At the rev-vdW-DF2 level, the reaction 5 MoO2Cl2(g) + 11 Si2Cl6(g) + 10 H2(g) → Mo5Si3(s) + 19 SiCl4(g) + 10 H2O(g) (remark: this method missed its lab check, putting depositions too far uphill) shows an E_elec(products) − E_elec(reactants) of -8.88 eV, a thermodynamic driving force as ΔG of reaction at 200 °C, each gas at 1 bar of -8.74 eV, a thermodynamic driving force as ΔG of reaction at 300 °C, each gas at 1 bar of -8.99 eV and a thermodynamic driving force as ΔG of reaction at 400 °C, each gas at 1 bar of -9.20 eV.

According to r2SCAN+rVV10, the reaction Si-O + HCl → Si-Cl + H-O of one molecule with one Si-O bond in amorphous-phase MgSiO3 (at one 1.55 Å bond picked for a low transition state, with the attacked Si bonded to 4 O, and the leaving O to 1 Si and 1 Mg at an angle of 151° to the bond, before the molecule comes) (remark: a learned potential made the glass) has a partial charge of the attacked silicon from Bader analysis of 3.22 e and a leaving O Bader charge of -1.61 e.

At the HSE06 hybrid DFT level, P on Si's site next to P on Si's site in α-quartz SiO2 (P3221) (net spin 0 μB at charge +2 and 1 μB at charge +1) (remark: one charge is never the lowest (negative U); the pair isn't bound at some charges; such energies were too low in their lab check) shows a Franck-Condon photoionization energy for electron release from charge +1 of 6.86 eV and an E_em^vert (h⁺ capture, initial q = +1) of 0.96 eV.

According to HSE06 hybrid DFT, near-interface Au_Si in the SiO2/Si(001) system (depth in Si = 3.6 Å, relative to interface 1) (remark: one site in one model) has a trap energy E_T − E_V for the +1/0 transition, referenced to the Si valence band of 0.06 eV and a trap energy E_T − E_V for the 0/-1 transition, referenced to the Si valence band of 0.47 eV.